Calculated properties

At the HSE06 on r2SCAN geometries level, decohesion between adjacent (10-10) planes in hexagonal AlN [P6<sub>3</sub>mc, hexagonal] (wurtzite-type, cleavage plane between layers spaced 1.79 Å apart, exposing aluminum and nitrogen on each face) (remark: not checked against measurements) shows a relaxed W<sub>sep</sub> (1×1 cell, total for the two surfaces) of 4.67 J m⁻².
According to r²SCAN, decohesion between adjacent (100) planes in cubic RhAl [Pm-3m, cubic] (stepped cut, 4.21 × 4.21 Å cell) (remark: not checked against measurements; r2SCAN probably overstates the clean faces' magnetism) has a work of cleavage into two relaxed surfaces with the energetically most favourable structure found at the r2SCAN level of 4.90 J m⁻².
According to r2SCAN+rVV10 on r2SCAN geometries, decohesion between adjacent (0001) planes in hexagonal SiC [P6<sub>3</sub>mc, hexagonal] (4H structure, cleavage across a 1.89 Å interplanar gap, exposing silicon on one face and carbon on the other) (remark: not checked against measurements; may depend on the slab's thickness) has a relaxed W<sub>sep</sub> (1×1 cell, total for the two surfaces) of 7.44 J m⁻² and a rigid decohesion energy (sum over both surfaces, no relaxation) of 7.95 J m⁻².
According to r²SCAN, cleavage through a sheet of Zn on Cu sites in the (111) plane of Cu [Fm-3m] (4.52 Zn per nm² or 1 per 4 primitive cells of the plane, neutral cell, cut between atomic planes 2.06 Å apart) (remark: not checked against measurements) has a relaxed cleavage energy (sum over both faces) of 2.94 J m⁻².
According to r2SCAN+rVV10 on r2SCAN geometries, cleavage through a sheet of W on Al sites in the (111) plane of Al [Fm-3m] (3.63 W per nm² or 1 per 4 primitive cells of the plane, neutral cell, cut between atomic planes 2.30 Å apart) (remark: not checked against measurements) has a relaxed cleavage energy (sum over both faces) of 2.56 J m⁻².
According to RPBE on rescaled PBEsol geometries, cleavage along a (0001) plane doped with Pd at Co sites in hexagonal Co [P6<sub>3</sub>/mmc, hexagonal] (palladium sheet concentration 4.78/nm², equivalent to 1 in every 4 primitive planar cells, neutral supercell, split at an interlayer distance of 1.98 Å) (remark: not checked against measurements) has a relaxed cleavage energy (sum over both faces) of 3.34 J m⁻².
At the r²SCAN level, cleavage on the (111) plane of ZrC [Fm-3m] (cut between atomic planes 1.36 Å apart, with Zr outermost on one side and C on the other) (remark: not checked against measurements; may depend on the slab's thickness; r2SCAN probably overstates the clean faces' magnetism) shows a relaxed W<sub>sep</sub> (1×1 cell, total for the two surfaces) of 8.72 J m⁻².
According to RPBE on rescaled r2SCAN geometries, cleavage along a (111) plane doped with Mg at Rh sites in cubic Rh [Fm-3m, cubic] (magnesium sheet concentration 4.0/nm², equivalent to 1 in every 4 primitive planar cells, neutral supercell, split at an interlayer distance of 2.19 Å) (remark: not checked against measurements; may be of another magnetic state) has a relaxed cleavage energy (sum over both faces) of 3.45 J m⁻².
At the r²SCAN level, decohesion between adjacent (100) planes in cubic C [Fd-3m, cubic] (cleaved between layers 0.89 Å apart, reconstructed surface cell 2.52 × 5.03 Å) (remark: not checked against measurements) shows a work of cleavage into two relaxed surfaces with the energetically most favourable structure found at the r2SCAN level of 10.38 J m⁻².
According to RPBE on rescaled r2SCAN geometries, decohesion between adjacent (100) planes in tetragonal MoSi<sub>2</sub> [I4/mmm, tetragonal] (C11b phase, stepped cut in a 3.20 Å × 15.63 Å simulation cell) (remark: not checked against measurements) has a work of cleavage into two relaxed surfaces with the energetically most favourable structure found at the r2SCAN level of 4.66 J m⁻².
According to RPBE on rescaled r2SCAN geometries, decohesion between adjacent (100) planes in tetragonal NbAl<sub>3</sub> [I4/mmm, tetragonal] (D022 structure, cut between atomic planes 1.92 Å apart, with Nb and Al outermost on both sides) (remark: not checked against measurements) has a relaxed W<sub>sep</sub> (1×1 cell, total for the two surfaces) of 3.74 J m⁻², a rigid decohesion energy (sum over both surfaces, no relaxation) of 3.83 J m⁻² and a rigid-block cohesive strength estimated at the separation of maximum traction in r2SCAN of 27.2 GPa.
According to RPBE on rescaled r2SCAN geometries, decohesion between adjacent (210) planes in cubic RuAl [Pm-3m, cubic] (split across an interplanar gap of 0.67 Å, exposing ruthenium on one face and aluminum on the opposite face) (remark: not checked against measurements; may be of another magnetic state) has a relaxed W<sub>sep</sub> (1×1 cell, total for the two surfaces) of 4.67 J m⁻², a rigid decohesion energy (sum over both surfaces, no relaxation) of 4.90 J m⁻² and a rigid-block cohesive strength estimated at the separation of maximum traction in r2SCAN of 30.7 GPa.
According to RPBE on rescaled r2SCAN geometries, cleavage along a (0001) plane doped with Si at Ru sites in hexagonal Ru [P6<sub>3</sub>/mmc, hexagonal] (silicon sheet concentration 3.95/nm², equivalent to 1 in every 4 primitive planar cells, neutral supercell, split at an interlayer distance of 2.13 Å) (remark: not checked against measurements; may be of another magnetic state) has a relaxed cleavage energy (sum over both faces) of 4.30 J m⁻².
According to PBEsol on rescaled r2SCAN geometries, decohesion between adjacent (100) planes in cubic CoSi<sub>2</sub> [Fm-3m, cubic] (fluorite-type structure, with a stepped cut in a cell of 5.31 × 5.31 Å) (remark: not checked against measurements; may be of another magnetic state) has a work of cleavage into two relaxed surfaces with the energetically most favourable structure found at the r2SCAN level of 5.12 J m⁻².
At the HSE06 on r2SCAN geometries level, cleavage on the (311) plane of MgO [Fm-3m] (cut between atomic planes 0.63 Å apart, with O outermost on one side and Mg on the other) (remark: not checked against measurements; may depend on the slab's thickness; may be of another magnetic state) shows a relaxed W<sub>sep</sub> (1×1 cell, total for the two surfaces) of 7.02 J m⁻².
At the r²SCAN level, decohesion between adjacent (100) planes in cubic TaN [Fm-3m, cubic] (cleavage across an interplanar gap of 2.20 Å, exposing Ta and N atoms on each side) (remark: not checked against measurements; in r2SCAN the structure is unstable, or nearly so, even before it's strained; may depend on the slab's thickness; r2SCAN probably overstates the clean faces' magnetism) shows a relaxed W<sub>sep</sub> (1×1 cell, total for the two surfaces) of 1.81 J m⁻².
According to r²SCAN, decohesion between adjacent (10-11) planes in hexagonal Si<sub>3</sub>N<sub>4</sub> [P6<sub>3</sub>/m, hexagonal] (β-Si3N4-type structure, cut between atomic planes 0.26 Å apart, with N outermost on both sides) (remark: not checked against measurements; may depend on the slab's thickness) has a relaxed W<sub>sep</sub> (1×1 cell, total for the two surfaces) of 6.20 J m⁻².
According to r²SCAN, decohesion between adjacent (11-20) planes in rhombohedral LiTaO<sub>3</sub> [R3c, rhombohedral] (LiNbO3-type structure, a cut that shares one atomic plane's atoms between the two sides, with Li and Ta outermost on both sides) (remark: not checked against measurements; may depend on the slab's thickness; the slab may have begun to change phase, so it may depend on the thickness) has a relaxed W<sub>sep</sub> (1×1 cell, total for the two surfaces) of 2.87 J m⁻².
According to RPBE on rescaled r2SCAN geometries, decohesion between adjacent (100) planes in tetragonal TaAl<sub>3</sub> [I4/mmm, tetragonal] (D022 structure, cut between atomic planes 1.92 Å apart, with Ta and Al outermost on both sides) (remark: not checked against measurements) has a relaxed W<sub>sep</sub> (1×1 cell, total for the two surfaces) of 3.66 J m⁻², a rigid decohesion energy (sum over both surfaces, no relaxation) of 3.77 J m⁻² and a rigid-block cohesive strength estimated at the separation of maximum traction in r2SCAN of 27.4 GPa.
According to PBEsol on rescaled r2SCAN geometries, decohesion between adjacent (311) planes in cubic TiN [Fm-3m, cubic] (stepped cut, 5.18 Å × 5.98 Å cell with a cell angle of 107°) (remark: not checked against measurements) has a work of cleavage into two relaxed surfaces with the energetically most favourable structure found at the r2SCAN level of 5.12 J m⁻².
According to r2SCAN+rVV10 on r2SCAN geometries, cleavage on the (111) plane of Ag [Fm-3m] (cut between atomic planes 2.37 Å apart) (remark: not checked against measurements) has a relaxed W<sub>sep</sub> (1×1 cell, total for the two surfaces) of 2.36 J m⁻², a rigid decohesion energy (sum over both surfaces, no relaxation) of 2.37 J m⁻² and a rigid-block cohesive strength estimated at the separation of maximum traction in r2SCAN of 13.8 GPa.
At the r2SCAN+rVV10 on r2SCAN geometries level, decohesion between adjacent (110) planes in tetragonal In [I4/mmm, tetragonal] (body-centred tetragonal structure, cut between atomic planes 2.28 Å apart) (remark: not checked against measurements; in r2SCAN the structure is unstable, or nearly so, even before it's strained) shows a relaxed W<sub>sep</sub> (1×1 cell, total for the two surfaces) of 1.164 J m⁻², a rigid decohesion energy (sum over both surfaces, no relaxation) of 1.178 J m⁻² and a rigid-block cohesive strength estimated at the separation of maximum traction in r2SCAN of 5.64 GPa.
At the r2SCAN+rVV10 on r2SCAN geometries level, decohesion between adjacent (001) planes in monoclinic HfO<sub>2</sub> [P2<sub>1</sub>/c, monoclinic] (isostructural with baddeleyite, a < b < c, beta = 100 deg, cleavage plane between adjacent O layers 0.21 Å apart in the bulk) (remark: not checked against measurements) shows a relaxed W<sub>sep</sub> (1×1 cell, total for the two surfaces) of 4.09 J m⁻², a rigid decohesion energy (sum over both surfaces, no relaxation) of 5.45 J m⁻² and a rigid-block cohesive strength estimated at the separation of maximum traction in r2SCAN of 39.8 GPa.
According to r2SCAN+rVV10, decohesion between adjacent (0001) planes in hexagonal WSe<sub>2</sub> [P6<sub>3</sub>/mmc, hexagonal] (2H phase, cleaved between atomic planes 3.25 Å apart, both surfaces Se-terminated) (remark: not checked against measurements) has a relaxed W<sub>sep</sub> (1×1 cell, total for the two surfaces) of 0.374 J m⁻², a rigid decohesion energy (sum over both surfaces, no relaxation) of 0.374 J m⁻², a theoretical cohesive strength for rigid-block separation of 1.72 GPa and an opening displacement at peak traction of 0.7 Å.